formula & symmetry & functional & bulk modulus [GPa] \\
\hline
ZrCl & R-3m & r²SCAN+D4 & 37 \\
BaYb2O4 & Pnma & DFT-r2SCAN & 130 \\
tetragonal Ni$_{4}$Si & I4/m, No. 87 & DFT-r2SCAN & 238 \\
orthorhombic BaCd$_{2}$O$_{3}$ & Pmmn, No. 59 & DFT-r2SCAN & 101 \\
cubic LaRh$_{4}$Bi$_{12}$ & Im$\bar{3}$, No. 204 & r²SCAN+rVV10 & 81 \\
orthorhombic GdCoSn$_{2}$ & Cmcm, No. 63 & DFT-r2SCAN & 85 \\
orthorhombic Sc$_{4}$Co$_{3}$Pt & Pmmm, No. 47 & DFT-r2SCAN & 113 \\
Zn2Sc2O5 & R3m & DFT-r2SCAN & 161 \\